WC predicts that a free-standing 2D crystal of As6SSe4Te4 (on the lattice of Sb6SSe4Te4) (remark: doubtful: a control may not isolate what it is meant to, or may not be quite as described) has a CBM depth below vacuum of 4.6 eV.
GGA-PBEsol gives a free-standing 2D crystal of ScBiSb2Te6 (+1% biaxial strain in its plane) (remark: doubtful) a CBM depth below vacuum of 4.1 eV.
DFT-LDA predicts that a free-standing 2D crystal of BiSbSe2Te (+2.25% biaxial strain in its plane) has a CBM depth below vacuum of 5.2 eV.
GGA-PBEsol predicts that a sheet of Sb2S3 has a CBM depth below vacuum of 4.3 eV.
rVV10 predicts that a free-standing 2D crystal of W2MoS6 has a CBM depth below vacuum of 4.0 eV.
DFT-LDA gives a free-standing 2D crystal of ordered Sn0.5Ge0.5S0.5Se0.5 (remark: doubtful) a CBM depth below vacuum of 4.0 eV.
HSE06@PBE gives a sheet of In8Te2Se5S (+3% uniaxial strain in its plane, at right angles to a shortest lattice vector, other dimensions held) a CBM depth below vacuum of 4.2 eV.
GGA-PBE predicts that a free-standing 2D crystal of ordered Hf0.5Zr0.5O2 (+2% uniaxial strain in its plane, at right angles to a shortest lattice vector, other dimensions held) has a CBM depth below vacuum of 3.3 eV.
PBE+D3(BJ) predicts that a free-standing 2D crystal of Sb2Se2Te (-1.6% biaxial strain in its plane) (remark: doubtful) has a CBM depth below vacuum of 4.2 eV.
GGA-PBE predicts that a free-standing 2D crystal of MoSe2 (molybdenum diselenide) has a CBM depth below vacuum of 3.9 eV.
HSE predicts that a free-standing 2D crystal of GeBiSbS4 (remark: doubtful: the step to a band edge, which was taken from another method's bands, may not hold here) has a CBM depth below vacuum of 5.8 eV.
r²SCAN gives a free-standing 2D crystal of HfTe2 (hafnium ditelluride) a CBM depth below vacuum of 4.7 eV.
HSE gives a free-standing 2D crystal of PtZrTiS6 (+0.75% biaxial strain in its plane) a CBM depth below vacuum of 5.0 eV.
GGA-PBE predicts that a free-standing 2D crystal of Hg2CrO4 (on the lattice of Hg2MoO4) (remark: doubtful) has a CBM depth below vacuum of 5.5 eV.
r2SCAN+rVV10 predicts that a free-standing 2D crystal of MgNiCl4 has a CBM depth below vacuum of 5.1 eV.
HSE predicts that a free-standing 2D crystal of WSe2 (tungsten diselenide) has a CBM depth below vacuum of 3.3 eV.
r²SCAN gives a free-standing 2D crystal of ordered BiBr1.5I1.5 (+1.2% uniaxial strain in its plane, at right angles to a shortest lattice vector) (remark: doubtful) a CBM depth below vacuum of 4.0 eV.
HSE predicts that a free-standing 2D crystal of ZrSSe (remark: doubtful) has a CBM depth below vacuum of 5.0 eV.
r²SCAN predicts that a free-standing 2D crystal of ordered Zr0.5Ti0.5SSe (+2% uniaxial strain in its plane, at right angles to a shortest lattice vector) has a CBM depth below vacuum of 5.5 eV.
HSE06@PBE predicts that a free-standing 2D crystal of GaSe (gallium selenide) (+1% uniaxial strain along a shortest lattice vector) has a CBM depth below vacuum of 3.8 eV.
revPBE+D3(BJ) gives a free-standing 2D crystal of CaH2O2 (+3% biaxial strain in its plane) a CBM depth below vacuum of 1.2 eV.
DFT-LDA predicts that a free-standing 2D crystal of ordered Sn0.5Ge0.5Se0.5Te0.5 (-0.8% uniaxial strain along a shortest lattice vector) (remark: doubtful) has a CBM depth below vacuum of 3.7 eV.
GGA-PBE predicts that a free-standing 2D crystal of Bi3AsSe6 (remark: doubtful) has a CBM depth below vacuum of 5.1 eV.
DFT-LDA predicts that a free-standing 2D crystal of CdGeCl6 (on the lattice of CdSiCl6) has a CBM depth below vacuum of 5.5 eV.
HSE gives a sheet of CdI2 a CBM depth below vacuum of 3.4 eV.
r²SCAN predicts that a sheet of AlBP2 has a CBM depth below vacuum of 3.5 eV.
HSEsol gives a free-standing 2D crystal of GaS (gallium(II) sulfide) (+4.8% biaxial strain in its plane) a CBM depth below vacuum of 4.5 eV.
DFT-LDA gives a free-standing 2D crystal of ordered GaTe0.25Se0.25S0.5 (remark: doubtful) a CBM depth below vacuum of 4.2 eV.
HSE gives a free-standing 2D crystal of ordered Sn0.5Si0.5SSe (remark: doubtful) a CBM depth below vacuum of 5.6 eV.
HSE gives a free-standing 2D crystal of ZrSnO4 a CBM depth below vacuum of 4.7 eV.
GGA-PBE gives a free-standing 2D crystal of HgBr2 (mercuric bromide) a CBM depth below vacuum of 5.0 eV.
HSE gives a free-standing 2D crystal of InTe (indium monotelluride) (+1% biaxial strain in its plane) a CBM depth below vacuum of 4.0 eV.